Simulation summary

DFT-PBE gives monoclinic WO₃ [P2₁/c] (-0.8% [100] uniaxial strain) a longest distance from O to its first shell of neighbours of 1.995 Å and a mean transverse strain of 0.294 %. DFT-PBE gives GeSi₂O₆ [C222] (-0.8% [001] uniaxial strain) a longest distance from O to its first shell of neighbours of 1.744 Å and a mean transverse strain of 0.340 %.